| compound | system | functional | minimum Ru–Ru bond length [angstrom] | length of the longest ruthenium–ruthenium bond [angstrom] | surface–adsorbate Ru–S bond length [angstrom] |
|---|---|---|---|---|---|
| clean Ru(0001) | surface Ru atom (bonded to 9 Ru, and to S of the adsorbate; 0.1 Å above the adsorbate-free surface's top heavy atom) beside intact adsorbed SO2, coverage 0.99 × 10¹⁴ cm⁻² | r2SCAN+rVV10 | 2.63 | 2.73 | 2.35 |